First-principles data

| Compound | System | Method | Strain energy per atom [meV atom⁻¹] | Uniaxial stress (tension positive) [GPa] |
|---|---|---|---|---|
| hexagonal lanthanum oxide | uniaxial [0001] strain of +2%, laterally clamped | PBE+D3(BJ) | 2.728 | 2.553 |